DFT results

| crystal | system | theory | remark | piezoelectric strain coefficient d33,f of a clamped thin film, normal to the film plane [pm/V] |
|---|---|---|---|---|
| polar o-ZrO2 with 12.5% of the cations replaced by Ce | (001) film, -2% biaxial strain, Zr28Ce4O64 SQS cell, single domain, axis 1 = long axis, axis 3 ∥ P (fluorite reference) | LDA | not checked against measurements | -2.78 |